Computed values

At the rev-vdW-DF2 level, solid Ag4(C10H17N2)4 (C10H17N2 has SMILES CC1(C)CC2CC(C)(C)[N-]C2=N1) (molecular crystal, space group Fddd, 2 formula units per primitive cell, an ordered model of a disordered crystal) shows a mean Ag-N bond length of 2.074 Å, a mean Ag-Ag bond length of 3.024 Å, a shortest intermolecular C···H distance of 2.66 Å, a shortest intermolecular hydrogen–hydrogen contact distance of 2.13 Å, a shortest intermolecular N···H distance of 2.85 Å and a shortest intermolecular Ag···C distance of 4.17 Å.